Relaxed structures from a DFT study of these cases:
- MoCl5 adsorbed on a full inhibitor layer of benzoic acid (bound by PhCOOH → C7H5O2* + ½ H2; 2.0 per nm²) on bare W(110)
- the reaction [C7H5O2]* + MoCl5 → Cl* + [C7H5O2]MoCl4* at a full inhibitor layer of benzoic acid (bound by PhCOOH → C7H5O2* + ½ H2; 2.0 per nm²) on bare W(110)
- the reaction MoCl5 → MoCl4* + Cl* at a full inhibitor layer of benzoic acid (bound by PhCOOH → C7H5O2* + ½ H2; 2.0 per nm²) on bare W(110)
- MoCl5 adsorbed on a full inhibitor layer of benzoic acid (bound by PhCOOH → C7H5O2* + ½ H2; 2.0 per nm²), less one molecule per cell, on bare W(110)
- the reaction MoCl5 → MoCl4* + Cl* at a full inhibitor layer of benzoic acid (bound by PhCOOH → C7H5O2* + ½ H2; 2.0 per nm²), less one molecule per cell, on bare W(110)

They can include metastable forms and reference structures, such as a clean host or a free molecule. Learned potentials proposed many of the starting structures, and made any amorphous part.

A slab (C14Cl5H10MoO4W84, net moment 1 μB), relaxed in r2SCAN+rVV10 with the first 42 atoms held:
118
Lattice="12.9382 0 0 -5.9863 11.47 0 0 0 25" pbc="T T F"
W 3.862 0.273 6
W 11.586 0.819 6
W 6.373 1.365 6
W 1.159 1.912 6
W 8.883 2.458 6
W 3.669 3.004 6
W -1.545 3.55 6
W 6.179 4.096 6
W 0.965 4.643 6
W 8.69 5.189 6
W 3.476 5.735 6
W -1.738 6.281 6
W 5.986 6.827 6
W 0.772 7.374 6
W 8.497 7.92 6
W 3.283 8.466 6
W -1.931 9.012 6
W 5.793 9.558 6
W 0.579 10.104 6
W -4.635 10.651 6
W 3.09 11.197 6
W 0 0 8.235
W 7.724 0.546 8.235
W 2.51 1.092 8.235
W 10.235 1.639 8.235
W 5.021 2.185 8.235
W -0.193 2.731 8.235
W 7.531 3.277 8.235
W 2.317 3.823 8.235
W 10.042 4.37 8.235
W 4.828 4.916 8.235
W -0.386 5.462 8.235
W 7.338 6.008 8.235
W 2.124 6.554 8.235
W -3.09 7.101 8.235
W 4.635 7.647 8.235
W -0.579 8.193 8.235
W 7.145 8.739 8.235
W 1.931 9.285 8.235
W -3.283 9.832 8.235
W 4.441 10.378 8.235
W -0.772 10.924 8.235
W 6.4 1.362 10.443
W 5.975 6.819 10.446
W 0.771 7.369 10.447
W 8.52 7.917 10.448
W 3.867 0.257 10.471
W 11.595 0.842 10.497
W 1.157 1.905 10.487
W 8.9 2.461 10.479
W 3.65 2.994 10.468
W -1.53 3.571 10.482
W 6.174 4.09 10.466
W 0.976 4.635 10.471
W 8.67 5.178 10.471
W 3.482 5.724 10.477
W -1.749 6.288 10.47
W 3.278 8.454 10.483
W -1.938 9.014 10.454
W 5.77 9.583 10.454
W 0.584 10.097 10.48
W -4.639 10.658 10.479
W 3.095 11.203 10.452
W 7.139 8.744 12.544
W 10.224 1.635 12.582
W 5.052 2.184 12.629
W 4.908 4.984 12.616
W -0.384 5.485 12.64
W -3.11 7.108 12.598
W 1.91 9.298 12.607
W 4.405 10.37 12.649
W -0.796 10.918 12.602
W 7.709 0.556 12.721
W 2.5 1.043 12.722
W 7.567 3.312 12.743
W 2.397 3.811 12.709
W 7.339 6.015 12.658
W 2.122 6.538 12.731
W 4.615 7.642 12.674
W -0.602 8.204 12.709
W 12.914 0.021 12.774
W -0.206 2.749 12.786
W 10.058 4.361 12.763
W -3.278 9.858 12.75
C 5.618 0.862 14.597
C 3.527 2.299 14.613
C 5.813 3.325 14.635
C -1.131 4.346 14.64
C 1.133 8.035 14.627
O 2.736 1.251 14.728
O -0.463 3.177 14.737
O 2.96 3.508 14.671
O 10.466 4.333 14.746
C 4.966 2.158 14.8
C -0.4 5.592 14.826
C 1.05 5.575 14.834
C -1.065 6.887 14.782
Cl 8.265 6.863 14.801
Cl 4.787 9.005 14.824
C 7.06 0.716 14.872
C 7.852 1.915 14.884
C 7.262 3.244 14.887
H 5.354 4.288 14.912
C 1.83 6.777 14.903
C -0.308 8.105 14.882
H 1.691 8.939 14.926
H -0.995 11.467 14.878
Mo 7.413 9.404 14.957
H -2.092 6.91 15.132
Cl 12.794 0.202 15.224
H 1.499 4.661 15.191
Cl -3.189 9.778 15.231
H 8.858 1.852 15.289
H 7.737 4.013 15.486
H 2.746 6.779 15.48
H -0.714 8.926 15.458
H 1.394 11.363 15.5
Cl 7.007 8.691 17.186

A slab (C14Cl5H10MoO4W84, net moment 1 μB), relaxed in r2SCAN+rVV10 with the first 42 atoms held:
118
Lattice="12.9382 0 0 -5.9863 11.47 0 0 0 25" pbc="T T F"
W 3.862 0.273 6
W 11.586 0.819 6
W 6.373 1.365 6
W 1.159 1.912 6
W 8.883 2.458 6
W 3.669 3.004 6
W -1.545 3.55 6
W 6.179 4.096 6
W 0.965 4.643 6
W 8.69 5.189 6
W 3.476 5.735 6
W -1.738 6.281 6
W 5.986 6.827 6
W 0.772 7.374 6
W 8.497 7.92 6
W 3.283 8.466 6
W -1.931 9.012 6
W 5.793 9.558 6
W 0.579 10.104 6
W -4.635 10.651 6
W 3.09 11.197 6
W 0 0 8.235
W 7.724 0.546 8.235
W 2.51 1.092 8.235
W 10.235 1.639 8.235
W 5.021 2.185 8.235
W -0.193 2.731 8.235
W 7.531 3.277 8.235
W 2.317 3.823 8.235
W 10.042 4.37 8.235
W 4.828 4.916 8.235
W -0.386 5.462 8.235
W 7.338 6.008 8.235
W 2.124 6.554 8.235
W -3.09 7.101 8.235
W 4.635 7.647 8.235
W -0.579 8.193 8.235
W 7.145 8.739 8.235
W 1.931 9.285 8.235
W -3.283 9.832 8.235
W 4.441 10.378 8.235
W -0.772 10.924 8.235
W 6.396 1.364 10.443
W 8.517 7.913 10.436
W -1.934 9.014 10.443
W 3.874 0.273 10.452
W 11.587 0.823 10.505
W 1.155 1.908 10.491
W 8.896 2.463 10.472
W 3.642 2.996 10.471
W -1.54 3.565 10.487
W 6.164 4.08 10.457
W 0.971 4.633 10.472
W 8.67 5.176 10.456
W 3.478 5.733 10.48
W -1.752 6.284 10.47
W 5.98 6.842 10.462
W 0.778 7.368 10.456
W 3.284 8.47 10.504
W 5.783 9.566 10.477
W 0.585 10.095 10.479
W -4.635 10.658 10.479
W 3.093 11.196 10.454
W 10.213 1.652 12.577
W 5.033 2.173 12.637
W 4.885 4.949 12.584
W -0.407 5.464 12.638
W 7.342 5.996 12.574
W -3.128 7.079 12.587
W 7.156 8.724 12.621
W 1.904 9.288 12.635
W -3.249 9.881 12.606
W -0.816 10.914 12.607
W 7.691 0.557 12.678
W 2.504 1.023 12.738
W 7.548 3.3 12.745
W 2.388 3.813 12.719
W 2.115 6.532 12.727
W -0.59 8.21 12.707
W -0.22 2.736 12.782
W 10.02 4.393 12.793
W 4.699 7.648 12.769
W 4.38 10.383 12.751
W 6.913 11.458 12.767
C 5.597 0.837 14.58
C 3.515 2.28 14.618
C -1.152 4.302 14.629
C 1.016 8.044 14.641
Cl -4.084 8.701 14.629
O 2.726 1.225 14.739
O -0.482 3.139 14.739
C 5.804 3.297 14.673
O 2.938 3.485 14.682
C -1.144 6.835 14.739
C 7.042 0.68 14.837
C 4.953 2.135 14.81
O 10.442 4.282 14.752
C -0.446 5.559 14.817
C 0.999 5.575 14.833
C 7.842 1.877 14.857
C 7.251 3.207 14.894
C 1.741 6.793 14.892
C -0.429 8.08 14.883
Mo 6.094 9.403 14.917
H -1.021 11.441 14.859
H 5.349 4.255 14.951
H 1.556 8.944 14.975
H -2.183 6.81 15.062
Cl 0.105 0.118 15.176
H 1.471 4.674 15.197
Cl 4.95 7.249 15.189
Cl 3.998 10.478 15.201
H 8.847 1.802 15.263
H 7.743 3.965 15.492
H 2.638 6.822 15.494
H -0.876 8.883 15.454
H 1.371 11.33 15.471
Cl 6.667 9.079 17.2
